Calculated properties

Within r2SCAN+rVV10//rev-vdW-DF2, PF adsorbed on Pt(111) (remark: the same calculation in rev-vdW-DF2 missed its lab check) is found to have a formation energy referenced to gas-phase HF, PH3 and H2 of -3.18 eV. Within HSE, interstitial Cl in amorphous InGaZnO4 (cooled at 270 K/ps) (at a site where it rests at charge -1 as a chloride ion, with Cl bonded to Zn at 2.39 Å, In at 2.53 Å, Ga at 2.57 Å, Fermi level at the conduction band minimum, against ½Cl2) (remark: a learned potential made the glass; not checked against measurements; one site in one model; includes a lasting rearrangement of the glass) is found to have an E_f (q = -1) of -1.07 eV. interstitial H near the interface between nitrided SiO2 and the polar faces of 4H-SiC (3.5 Å into the amorphous SiO2 from interface 1, the Si face, (0001), of 4H-SiC against nitrided SiO2, bonded to 1 O at charge +1, bonded to 1 Si at charge -1, Fermi level at the VBM of 4H-SiC, against H2 molecules) was studied in r²SCAN (remark: one site in one model; not checked against measurements), where its E_f (q = 0) equals 2.26 eV and its E_f (q = -1) equals 3.43 eV. the N_O defect in a-In-Ga-Zn-O with a cation ratio of In:Ga:Zn = 10:1:1 (former O site (4 × In, originally 2.09, 2.15, 2.26, 2.42 Å), EF at CB edge, vs. 1/2 N2 and 1/2 O2) was studied in r²SCAN (remark: a learned potential made the glass; not checked against measurements, and a related check on crystals missed; one site in one model; includes a lasting rearrangement of the glass), where its E_f (q = +1) equals 5.00 eV. NiF adsorbed on Si-terminated NiSi2(111) was studied in rev-vdW-DF2 (remark: this method missed its lab check), where its formation energy w.r.t. Ni(s) + HF(g) + H2(g) equals -0.20 eV. CH3CH2CHC/W(110) was studied in RPBE//rev-vdW-DF2 (remark: the same calculation in rev-vdW-DF2 missed its lab check), where its formation energy referenced to gas-phase CH4 and H2 equals 3.39 eV. cyclo[C(CH3)N(CH3)SiHN(CH3)] adsorbed on Ir(111) was studied in r2SCAN+rVV10//rev-vdW-DF2 (remark: the same calculation in rev-vdW-DF2 missed its lab check), where its energy of formation from CH4(g), NH3(g), SiH4(g) and H2(g) equals 0.88 eV. Within HSE, amorphous indium gallium zinc oxide (In:Ga:Zn = 2:1:1 in atomic ratio) with interstitial oxygen (at a site where it rests at charge 0 as a peroxide ion, with O bonded to In at 2.19 Å, In at 2.19 Å, and O bonded to Zn at 1.94 Å, Zn at 2.04 Å, Fermi level at the conduction band minimum, against ½O2) (remark: a learned potential made the glass; not checked against measurements, and a related check on crystals missed; one site in one model) is found to have an E_f (q = 0) of 0.84 eV and an E_f (q = -2) of -0.99 eV.